DFT results

compound; space group; case; theory; result
YIr3 intermetallic; C2/m; -; r2SCAN; "lattice constant a 9.180 Å; lattice constant b 5.252 Å; lattice constant c 9.192 Å; density 15.76 g/cm³; mean distance to the nearest neighbour 2.712 Å; β of the conventional cell 108.3 °"
CsCdInP2; C2/m; S substituting for P (3-fold site), 1 in 12; r2SCAN; "lattice constant a 13.97 Å; lattice constant b 4.460 Å; lattice constant c 10.18 Å; mean distance from the doped site to its 3 nearest neighbours 2.689 Å; change in volume per atom 0.937 %"
CNNb2Zr2; P4mm; hafnium replacing zirconium (next to 1 N), 5.56% Hf; r2SCAN; "lattice constant a 3.152 Å; lattice constant c 9.147 Å; mean distance from the doped site to its nearest neighbour 2.240 Å; change in volume per atom -0.110 %"
Y3RuI3 (yttrium ruthenium iodide); P2_1/m; tantalum replacing yttrium (12-fold site), 1 in 12; r2SCAN; "lattice constant a 8.802 Å; lattice constant b 4.205 Å; lattice constant c 12.39 Å; mean distance from the doped site to its nearest neighbour 2.335 Å; change in volume per atom 0.216 %"
V2MoCr; P4/mmm; -; r2SCAN; "lattice constant a 2.979 Å; lattice constant c 5.967 Å"
MgCdZnSe3 (magnesium cadmium zinc selenide); Cm; mercury replacing zinc, 1 in 6; r2SCAN; "lattice constant a 13.93 Å; lattice constant b 4.195 Å; lattice constant c 5.949 Å; mean distance from the doped site to its 4 nearest neighbours 2.665 Å; change in volume per atom 1.443 %"
BaMnO3 (barium manganite); R3m; -; r2SCAN; "lattice constant a 5.664 Å; lattice constant c 20.88 Å"
CaAuF4; I4/mcm; -; r2SCAN; "lattice constant a 5.533 Å; lattice constant c 11.07 Å"
antiperovskite InNSm3; -; phosphorus replacing nitrogen, 1 in 8; PBEsol; "lattice constant a 4.977 Å; mean distance from the doped site to its 6 nearest neighbours 2.676 Å; change in volume per atom 4.027 %"
spinel GeCu2O4; I41/amd; Cr substituting for Cu, 1 in 8; r2SCAN; "lattice constant a 5.655 Å; lattice constant c 9.158 Å; mean distance from the doped site to its 4 nearest neighbours 1.971 Å; change in volume per atom -3.557 %"
Hf2IrPd intermetallic; -; (001)-cut slab, about 9 Å thick (on the ordered crystal's own axes); PBEsol; "lattice constant a 3.477 Å; lattice constant b 19.24 Å; mean distance to the nearest neighbour 2.665 Å; height between the outermost atoms 6.672 Å"
Cu2ZnI4 (copper zinc iodide); P-42m; mercury replacing zinc, 1 in 4; HSE06; "lattice constant a 6.152 Å; lattice constant c 6.046 Å; mean distance from the doped site to its 4 nearest neighbours 2.827 Å; change in volume per atom 1.640 %"
Sc3PtGa2Al3; P-62m; -; r2SCAN; "lattice constant a 6.677 Å; lattice constant c 4.110 Å"
CaMgBi intermetallic; I4/mmm; -; r2SCAN; "lattice constant a 4.542 Å; lattice constant c 16.41 Å; density 5.364 g/cm³; mean distance to the nearest neighbour 3.190 Å; shortest distance between two atoms 3.157 Å"
Ti5InBi2 intermetallic; C2/c; -; r2SCAN; "lattice constant a 12.01 Å; lattice constant b 10.71 Å; lattice constant c 5.432 Å"
Sr2SnO4 (strontium orthostannate); Cmce; cadmium replacing strontium, 1 in 8; HSE06; "lattice constant a 5.718 Å; lattice constant b 12.48 Å; lattice constant c 5.771 Å; mean distance from the doped site to its 8 nearest neighbours 2.714 Å; change in volume per atom -0.649 %"